{"formula": "a Si dangling bond (backed by three Si) near the interface of SiO2 on Si(001)", "case": "0.7 Å into the Si from interface 2, total charge +1, reaction: Si-H → bare Si + H in a nearby bond", "xc": "r2SCAN", "remark": "one path at one site in one model; the products have a lower arrangement; the same calculation in HSE06 missed its lab check", "reverse barrier [eV]": 0.31}
{"formula": "pristine Al(111) slab", "case": "gain peak (mostly the antisymmetric deformation of CH3 bonded to N; the lower in wavenumber of 2 such) in the infrared difference spectrum (after less before, reacting groups only, field normal to the surface, 20 cm-1 line width) of the step SiMe3(NMe2) → SiMe3* + NMe2*, cell area 1.1 nm²", "xc": "r2SCAN+rVV10", "remark": "such values missed their lab check in r2SCAN+rVV10; the product may have lower forms", "harmonic wavenumber [cm-1]": 1451}
{"formula": "amorphous GeO2", "case": "reaction Ge-O + CH3OH → Ge-OCH3 + H-O of one molecule with one Ge-O bond, at one 1.77 Å bond picked for a low product, with the attacked Ge bonded to 4 O, and the leaving O to 2 Ge at an angle of 111° to the bond, in the product", "xc": "r2SCAN+rVV10", "remark": "a learned potential made the glass; other bonds change too; the attacked bond doesn't fully break", "Bader charge of the attacked Ge [e]": 2.52, "Bader charge of the leaving O [e]": -1.27, "Bader charge of the molecule's O [e]": -1.17, "Bader charge of the transferred H [e]": 0.67}
{"formula": "amorphous Ga-Zn oxide (Ga:Zn = 5:1)", "case": "Ga atom (with a share of the trapped electrons; neighbours O at 1.88, 1.95, 2.03 and 2.09 Å; nearest metal Ga at 2.41 Å; 2.56 Å from the defect) at interstitial H (charge -1; as a hydroxyl; nearest metals Ga at 2.4 Å, Ga at 2.6 Å, Ga at 2.7 Å, Zn at 3.0 Å and Ga at 3.2 Å)", "xc": "HSE06 ΔSCF on r2SCAN geometries", "remark": "not checked against measurements; a learned potential made the glass; metals trap two of the electrons; without the cell's charged background, about 0.2 eV higher per unit of positive charge", "core-level Ga 2p binding-energy shift (relative to its element's mean in the defect-free film) [eV]": -0.63}
{"formula": "HfC (hafnium monocarbide)", "sg": "Fm-3m, cubic", "case": "dissolved Os, Δμi ≤ 0 and vacancy E_f ≥ 0 as the only bounds on the rich limits, no limits from other compounds", "xc": "RPBE on r2SCAN geometries", "remark": "the same calculation in r2SCAN missed its lab check", "equilibrium activation energy of diffusion by C vacancies, from its most stable site (Hf-rich) [eV]": 4.96, "equilibrium activation energy of diffusion by C vacancies, from its most stable site (C-rich) [eV]": 8.32}
{"formula": "SiHCl3 adsorbed on bare rutile SnO2(110)", "case": "coverage 0.78 per nm², intact", "xc": "rev-vdW-DF2//r2SCAN+rVV10", "remark": "not checked against measurements; depends on the slab's thickness; at best metastable, as a reacted form is lower in r2SCAN+rVV10", "adsorption energy (negative if bound) [eV]": -0.87}
{"formula": "the reaction Co(iPr-amd)2(g) + 17/10 SiH4(g) → Co(s) + 17/10 SiH3N(C(CH3)(NCH(CH3)2))(CH(CH3)2)(g) + 1/4 CH3CH2CH3(g) + 3/5 HCN(g) + 21/20 CH4(g)", "case": "iPr-amd: N,N'-diisopropylacetamidinate", "xc": "ωB97M(2) with measured sublimation enthalpies", "remark": "the same calculation in ωB97M-V missed its lab check", "reaction enthalpy at 298 K [eV]": -1.38}
{"formula": "parallel-plate capacitor of wurtzite-type Al0.67Sc0.33N(0001) with both Pt(111) plates grounded", "case": "8 cation planes thick, ordered alloy with zigzag chains of the rarer cation, fcc Pt strained to fit the film, single domain, with In in place of all the outermost cations at its top interface, polarized away from the top interface, planes counted from the interface that the polarization points away from", "xc": "r2SCAN+rVV10", "remark": "not checked against measurements; an interface reacted", "mean cation Bader charge in cation plane 1 [e]": 1.25, "mean cation Bader charge in cation plane 2 [e]": 2.24, "mean cation Bader charge in cation plane 3 [e]": 2.23, "mean cation Bader charge in cation plane 4 [e]": 2.23, "mean cation Bader charge in cation plane 5 [e]": 2.23, "mean cation Bader charge in cation plane 6 [e]": 2.23}
{"formula": "a-In–Ga–Zn–O with cation ratio In:Ga:Zn = 2:3:1", "case": "102 O atoms, no defects, quench #8", "xc": "r2SCAN", "remark": "not checked against measurements; a learned potential made the glass", "mean initial-state O 1s binding-energy shift (of the 5 bonded to 2 Ga and 1 Zn, relative to the mean of all) [eV]": 0.02, "mean initial-state O 1s binding-energy shift (of the 9 bonded to 3 Ga, relative to the mean of all) [eV]": 0.18, "mean initial-state O 1s binding-energy shift (of the 13 bonded to 2 In and 1 Ga, relative to the mean of all) [eV]": -0.13, "mean initial-state O 1s binding-energy shift (of the 9 bonded to 2 In and 2 Ga, relative to the mean of all) [eV]": 0.08, "mean initial-state O 1s binding-energy shift (of the 9 bonded to 2 In, 1 Ga and 1 Zn, relative to the mean of all) [eV]": 0.11, "mean initial-state O 1s binding-energy shift (of the 3 bonded to 3 In, relative to the mean of all) [eV]": -0.29}
{"formula": "[Cu(HO2)(H2O2)(O2)(H2O)]⁰(aq)", "case": "square planar, triplet, ligand bound by 2 O and 1 OH, protonated at O ×2 and coordinated O; ligand, in any protonation state: peroxide", "xc": "ωB97M-V/SMD//B3LYP-D4 with no outer waters", "remark": "a ligand is largely a radical, so the oxidation state is only formal", "intrinsic atomic orbital charge on Cu [e]": 1.29, "intrinsic atomic orbital charge on the H2O2 ligand [e]": 0.01, "intrinsic atomic orbital charge on the O2 ligand [e]": -0.67, "intrinsic atomic orbital charge on the HO2 ligand [e]": -0.69, "intrinsic atomic orbital charge on the water ligand [e]": 0.06, "intrinsic atomic orbital charge on the most positive H [e]": 0.441}
{"formula": "a-In–Ga–Zn–O with cation ratio In:Ga:Zn = 3:2:1", "case": "O atom (bonded to 2 Ga and 1 Zn; 3.46 Å from the defect) at an O vacancy holding one H (charge +1; as H on metal; the missing O was bonded to 1 In, 2 Ga and 1 Zn; nearest metals Ga at 1.9 Å, In at 2.4 Å, Zn at 2.5 Å, Ga at 2.6 Å and Ga at 3.5 Å)", "xc": "r2SCAN", "remark": "not checked against measurements; a learned potential made the glass; without the cell's charged background, about 0.2 eV higher per unit of positive charge; with the core hole its sign may differ", "initial-state O 1s binding-energy shift (relative to its element's mean in the defect-free film) [eV]": 0.51, "initial-state O 1s binding-energy shift (relative to the same atom without the defect) [eV]": 0.04}
{"formula": "amine-functionalized monoclinic HfO2(001) bearing 3.8 bridging NH2 and 3.8 bridging OH groups per square nanometer", "case": "surface Hf atom (bonded to 6 O, and to F of the adsorbate; 1.6 Å below the adsorbate-free surface's top heavy atom) beside reacted WF6 (split into F5H2NW (with NH2 from the slab, on Hf and O) and F (on Hf)), at a coverage of 0.95/nm²", "xc": "PBEsol ΔSCF on r2SCAN+rVV10 geometries", "remark": "its lab check passed, but had no case like this; the surface is metastable, as it has a lower form; its calibration, in a metal, may not carry over; other products may be lower; less sure for a transition metal in a compound", "core-level Hf 4f7/2 binding energy (from the vacuum level of the adsorbate-free surface, calibrated to one measured line) [eV]": 20.82}
{"formula": "4H-silicon carbide", "case": "Ti–P defect pair (TiSi–PSi), 4H polytype, charge 0, spin 1/2, on the quasi-cubic site of Si and the quasi-cubic site of Si, about C1 symmetry, nucleus: Si with 4 C at 1.87 to 1.90 Å, 3.03 Å from the atom with the most spin", "xc": "HSE06", "net spin on the atom (in its Voronoi cell) [electrons]": 0.011, "net s spin on the atom (in its PAW sphere) [electrons]": 0.002, "net p spin on the atom (in its PAW sphere) [electrons]": 0.001, "net d spin on the atom (in its PAW sphere) [electrons]": 0.002}
{"formula": "single Zn adatom on Si(111) with one CH3 on each top Si atom", "xc": "r2SCAN+rVV10", "remark": "this method missed its lab check on metal adatoms", "adsorption energy from the free atom, in one structure with a surface group's bond to H opened [eV]": 0.157}
{"formula": "4-atom iron nucleus on the clean GaN(10-10) surface", "case": "no reaction with the surface", "xc": "HSE06+D3(BJ)//r2SCAN+rVV10", "remark": "the same calculation in r2SCAN+rVV10 missed its lab check; rests on an intact structure that is metastable against reacting with the surface; the flat form isn't level", "energy of the heaped or upright form less the flat-lying form [eV]": 0.92}
{"formula": "α-cristobalite SiO2(101) with 4.9 single Si-OH groups per nm²", "case": "reaction O-Sb(OEt)2* → O-Sb(OH)(OEt)* + CH2=CH2 (alkene elimination; following O-H* + Sb(OEt)3 → O-Sb(OEt)2* + EtOH; the grafted Sb is bonded to one O of the surface), 1.63 nm² surface cell", "xc": "r2SCAN+rVV10", "remark": "not checked against measurements", "reaction energy (to the separated products) [eV]": 1.29, "reaction energy (to the separated products, at the best site found) [eV]": 0.88, "reaction energy (to the adsorbed products, before desorption) [eV]": 0.90, "desorption energy of the gaseous product [eV]": 0.39}
{"formula": "gas-phase formation of Ga(CH3)F2 and CH4 from Ga(CH3)2F and HF by protonolysis", "xc": "transition-state theory with Eckart tunneling on PW6B95-D3(BJ)//ωB97X-D3(BJ)", "remark": "the same calculation in ωB97M-V missed its lab check on rates", "log10 of the rate constant in cm³ molecule⁻¹ s⁻¹ (100 °C, high-pressure limit)": -17.5, "log10 of the rate constant in cm³ molecule⁻¹ s⁻¹ (200 °C, high-pressure limit)": -16.5, "log10 of the rate constant in cm³ molecule⁻¹ s⁻¹ (300 °C, high-pressure limit)": -15.9, "log10 of the rate constant in cm³ molecule⁻¹ s⁻¹ (400 °C, high-pressure limit)": -15.4}
{"formula": "additional B atom in a-W2N", "case": "averaged over cells, excluding ZPE", "xc": "r2SCAN", "remark": "not checked against measurements; a cell of the glass isn't fully settled; the settled glass's own saddles weren't calculated, which makes the barrier unsure; for H in metallic glasses such barriers are mostly above the measured ones; a learned potential made the glass", "activation energy of permeation (per atom, from α-rhombohedral B) [eV]": 1.58}
{"formula": "gas-phase ligand-exchange reaction TaH3F2 + BH3 → TaH4F + BH2F", "xc": "ωB97M-V//ωB97X-D3(BJ)", "remark": "not checked against measurements", "reaction enthalpy at 298 K [kJ/mol]": 80.7, "Gibbs energy of reaction at 100 °C and 1 bar [kJ/mol]": 70.1, "Gibbs energy of reaction at 200 °C and 1 bar [kJ/mol]": 67.3, "Gibbs energy of reaction at 300 °C and 1 bar [kJ/mol]": 64.6, "Gibbs energy of reaction at 400 °C and 1 bar [kJ/mol]": 61.8}
{"formula": "reaction Ru(chd)(CO)3* → Ru(CO)3* + chd* on Al-terminated RuAl(100) precovered with 22.3 Ru per nm²", "case": "1.61 nm² cell, chd: 1,3-cyclohexadiene", "xc": "r2SCAN+rVV10//rev-vdW-DF2", "remark": "the same calculation in rev-vdW-DF2 missed its lab check on clean surfaces' barriers; the barrier may be too high, as the path starts above the reactants' lowest state; may include the slab's own magnetism; the program warned about an electronic state; the search may have missed a lower arrangement of the layer; the clean surface's value is doubtful; it binds differently on the clean surface", "energy of the transition state less that on the clean surface, both relative to the gas [eV]": -4.69}
{"formula": "gas-phase ligand exchange between V(N(CH3)2)4 and SiH2Cl2 giving V(N(CH3)2)3Cl and SiH2ClN(CH3)2", "xc": "PBE0-D3(BJ)//ωB97X-D3(BJ)", "remark": "not checked against measurements; part of the path wasn't followed, so the barrier may be higher", "activation enthalpy at 298 K (from separated reactants, doublet path) [kJ/mol]": 20.7}
{"formula": "fifth transition state in the aqueous cleavage of the Si-N bond of Si(NH2)2(OH)-N(SiH3)2 (a cluster model of silicon nitride) by HF with HCl", "case": "3 further explicit waters, etchant at 1 mol/L, its parts already together, associative path; at this point: H transfer", "xc": "ωB97M-V/SMD//B3LYP-D4", "Si-N Wiberg bond order (bond to the leaving group)": 0.53, "intrinsic atomic orbital charge on the central Si [e]": 1.79, "intrinsic atomic orbital charge on the leaving N [e]": -1.24}
{"formula": "a-In–Ga–Zn–O with cation ratio In:Ga:Zn = 1:4:1", "case": "Ga atom (bonded to 4 O at 1.80 to 1.84 Å), no defects, quench #4", "xc": "HSE06 on r2SCAN geometries", "remark": "such values missed their lab check; a learned potential made the glass", "quadrupole coupling C_Q of ⁷¹Ga [MHz]": 12.7}
{"formula": "a-In–Ga–Zn–O with cation ratio In:Ga:Zn = 2:1:3", "case": "O atom (bonded to 2 In and 1 Ga; to 2 In, 1 Ga and 1 Zn without the defect; 2.80 Å from the defect) at interstitial H (charge -1; as a hydroxyl; nearest metals Zn at 2.5 Å, Ga at 2.7 Å, Zn at 2.7 Å, In at 2.9 Å and In at 2.9 Å)", "xc": "r2SCAN", "remark": "such values missed their lab check; a learned potential made the glass; it may ionize in a larger cell; metals trap two of the electrons, and in HSE06 such forms are almost never as stable as charge +1; includes a lasting rearrangement of the glass", "quadrupole coupling C_Q of ¹⁷O [MHz]": 5.03, "field-gradient asymmetry η": 0.06}